Simulation summary

cubic CeO₁₂Pa₃Rb₄ in Im-3m, cubic was studied in DFT (r2SCAN), where its DOS at EF with SOC equals 0.21 per eV per atom.
Within DFT (r2SCAN), tetragonal Co₂In₂Ir₂MnTi in P-4m2, tetragonal is found to have a DOS at EF with SOC of 0.33 per eV per atom.
cubic AgCu₂Sn in Fm-3m, cubic was studied in DFT (r2SCAN), where its DOS at EF with SOC equals 0.21 per eV per atom.
Within r2SCAN+rVV10, rhombohedral K₄Pu₃S₈Zr in R-3m, rhombohedral is found to have a DOS at EF with SOC of 0.76 per eV per atom.